Calculated properties

Crystal	Space group	Case	Theory	Remark	Result	observed
(0 1 0) InAl₂As₂Sb surface	#44	8.5 Å thin film	GGA-PBEsol	-	mean distance to the nearest neighbour 2.527 Å; distance between the film's outermost nuclei 6.985 Å; shortest distance between two atoms 2.442 Å	-
α-quartz SiO2	P3121	(0001) surface, 9.2 Å film	GGA-PBEsol	-	electron affinity 4.82 eV	SiO2 (phase not stated): electron affinity = 0.9 eV
(11-20) Cd₃Se₂Te surface	#156	4.4 Å thin film	HSEsol	-	ionization potential 6.17 eV	-
ordered Sn₀.₅Ge₀.₅S₂	#156	neutral germanium self-interstitial (Geᵢ), calculated in a cell of 24 atoms	r2SCAN+D3(BJ)	doubtful: the moment doesn't fit the electron count, so bands are partly filled on this k-mesh	net spin moment of the cell 0.659 μB; largest spin moment on one atom 0.105 μB	-
BP	#44	neutral vacant phosphorus site (Va_P), (110) biaxial strain ε = -1.2%, 32-atom cell, P-rich limit	LDA	doubtful: it includes the strain energy of another functional's geometry	defect formation energy 6.04 eV	-
(1 0 0) W₂MoGe₂Si₄ surface	#42	9.2 Å thin film	GGA-PBEsol	-	work function 4.46 eV	-
ordered W₀.₂₅Mo₀.₇₅S₀.₇₅Te₁.₂₅	#8	neutral vacant molybdenum site (Va_Mo) (site 3 of 3), 24-atom supercell, referenced to the pure elements	rVV10	-	defect formation energy 4.01 eV	-
(11-20) AlB2-type HfB₂ surface	-	7.8 Å thin film	r²SCAN	-	surface energy 3.74 J/m²	-